First-principles data

Compound	Symmetry	Method	Effective mass of electrons [m₀]
Rb2Se5	C2/m	LDA	0.61
Sn2SeSO10	C2	PBEsol	0.53